Calculated properties

According to r2SCAN+rVV10 with PBEsol's Born charges and ε∞, a periodic (110) heterostructure of alternating BaTiO<sub>3</sub> and BaZrO<sub>3</sub> perovskite layers (3 and 1 cation planes in turn, stress-free, space group Pmm2, pseudocubic axes a ≤ b, single domain at 0 K and fixed strain) (remark: this method missed its lab check; the cell is polar, so this may be a frozen ferroelectric's response) has a Tr(ε<sub>static</sub>)/3 of 130, an out-of-plane ε<sub>s</sub> of 145, a zero-frequency relative permittivity along a of 184, a static relative permittivity along the b axis of 184 and a static dielectric tensor component ε<sub>cc</sub> of 22.9.
At the DFT (LDA) level, a perovskite BaTiO<sub>3</sub> supercell of 8 formula units with 2 Ba replaced by Nd and another 1 Ba removed (lowest-energy configuration found, zero stress, SG P4mm, pseudocubic a ≤ b ≤ c, single-domain, 0 K, strain held fixed) (remark: the same calculation in r2SCAN+rVV10 missed its lab check; a very soft mode makes the permittivity uncertain along one axis; the cell is polar, so this may be a frozen ferroelectric's response) shows a Tr(ε<sub>static</sub>)/3 of 370, a zero-frequency relative permittivity along a of 520, a static relative permittivity along the b axis of 520 and a static dielectric tensor component ε<sub>cc</sub> of 73.9.
At the DFT (LDA) level, perovskite SrTiO<sub>3</sub> with 6 Sr replaced by Pb in a supercell of 8 formula units (single SQS realization, relaxed to zero stress then held at constant strain, P4mm symmetry, a ≤ b ≤ c in the pseudocubic frame, monodomain state at 0 K) (remark: the same calculation in r2SCAN+rVV10 missed its lab check; the cell is polar, so this may be a frozen ferroelectric's response; omits the quantum motion that keeps real SrTiO3 non-polar) shows a Tr(ε<sub>static</sub>)/3 of 195, a zero-frequency relative permittivity along a of 272, a static relative permittivity along the b axis of 272 and a static dielectric tensor component ε<sub>cc</sub> of 40.2.
According to DFT (r2SCAN), Ge+Sn co-substituted ZrO<sub>2</sub> with the tetragonal P42/nmc structure (cation-site fractions: 6.25% Ge, 6.25% Sn) (relaxed lattice parameters and positions (zero stress), one Zr<sub>28</sub>Ge<sub>2</sub>Sn<sub>2</sub>O<sub>64</sub> SQS, no configurational averaging) (remark: the same calculation in r2SCAN+rVV10 missed its lab check; the cell is held, and may deform if free; functionals disagree widely) has an average clamped static dielectric constant of 49.9, a lowest principal low-frequency permittivity at constant strain, electronic plus ionic of 17.7, an intermediate principal value of the clamped static dielectric tensor of 65.1 and a largest principal static relative permittivity ε^S of 66.9.
At the hybrid DFT (HSE06) level, 6.25 cat.% La + 6.25 cat.% Y co-doped tetragonal Hf<sub>0.5</sub>Zr<sub>0.5</sub>O<sub>2</sub> (P42/nmc) with compensating O vacancies on 3.12% of O sites (relaxed lattice parameters and positions (zero stress), one Hf<sub>14</sub>Zr<sub>14</sub>La<sub>2</sub>Y<sub>2</sub>O<sub>62</sub> SQS, no configurational averaging) (remark: the same calculation in r2SCAN+rVV10 missed its lab check; the tetragonal cell is distorted, and is tetragonal only on average) shows an average clamped static dielectric constant of 37.7, a lowest principal low-frequency permittivity at constant strain, electronic plus ionic of 24.9, an intermediate principal value of the clamped static dielectric tensor of 39.0 and a largest principal static relative permittivity ε^S of 49.1.
According to hybrid DFT (HSE06), monoclinic HfO<sub>2</sub>, space group P21/c, with Ca on 3.12% and Ta on 6.25% of cation sites (relaxed lattice parameters and positions (zero stress), one Hf<sub>29</sub>Ta<sub>2</sub>CaO<sub>64</sub> SQS, no configurational averaging) has an average clamped static dielectric constant of 17.5, a lowest principal low-frequency permittivity at constant strain, electronic plus ionic of 14.6, an intermediate principal value of the clamped static dielectric tensor of 18.1 and a largest principal static relative permittivity ε^S of 19.9.
At the DFT (PBEsol) level, TiO<sub>2</sub> (anatase, 16 f.u.) with Ti partially replaced by 1 La and 1 V (stress-free P1 cell, most stable atomic arrangement found, axes from the ideal anatase lattice (a ≤ b), evaluated for a single domain at 0 K with strain clamped) (remark: the same calculation in r2SCAN+rVV10 missed its lab check; the cell is polar, so this may be a frozen ferroelectric's response) shows a Tr(ε<sub>static</sub>)/3 of 45.0, a zero-frequency relative permittivity along a of 55.4, a static relative permittivity along the b axis of 47.2 and a static dielectric tensor component ε<sub>cc</sub> of 32.6.
At the DFT (LDA) level, perovskite-type SrZrO<sub>3</sub> incorporating 1 In on the Zr sublattice and 1 H in the interstices per 8 formula units (lowest-energy config. found, stress = 0, SG P1, pseudocubic a ≤ b ≤ c, single domain, 0 K, const. strain) (remark: the same calculation in r2SCAN+rVV10 missed its lab check) shows a Tr(ε<sub>static</sub>)/3 of 29.4, a zero-frequency relative permittivity along a of 25.8, a static relative permittivity along the b axis of 27.5 and a static dielectric tensor component ε<sub>cc</sub> of 34.8.